the gas-phase reaction Pt(thd)2 → Pt(thd) + thd (thd: 2,2,6,6-tetramethyl-3,5-heptanedionato) was studied in a collision-limit estimate on r2SCAN-D4//PBE0-D3(BJ) (remark: not checked against measurements), where its upper bound on log10(k∞/s⁻¹) at 200 °C equals -30.3, its upper bound on log10(k∞/s⁻¹) at 300 °C equals -20.8 and its upper bound on log10(k∞/s⁻¹) at 400 °C equals -14.2.
the gas-phase reaction SnH → Sn + H was studied in a collision-limit estimate on r2SCAN-D4//PBE0-D3(BJ) (remark: not checked against measurements; spin-orbit coupling is treated only roughly), where its upper bound on log10(k∞/s⁻¹) at 200 °C equals -11.7, its upper bound on log10(k∞/s⁻¹) at 300 °C equals -7.1 and its upper bound on log10(k∞/s⁻¹) at 400 °C equals -3.9.
Within a collision-limit estimate on ωB97M-V//PBE0-D3(BJ), the gas-phase reaction GeF4(SMe2) → GeF4 + Me2S (remark: not checked against measurements; at the collision or kT/h limit) is found to have an upper bound on log10(k∞/s⁻¹) at 300 °C of 13.1.
the gas-phase reaction Si(NMe2)3(dmae) → Si(NMe2)3 + dmae (dmae: 2-dimethylaminoethoxo) was studied in a collision-limit estimate on CCSD(T)//PBE0-D3(BJ) (remark: not checked against measurements), where its upper bound on log10(k∞/s⁻¹) at 200 °C equals -34.9, its upper bound on log10(k∞/s⁻¹) at 300 °C equals -24.9 and its upper bound on log10(k∞/s⁻¹) at 400 °C equals -18.0.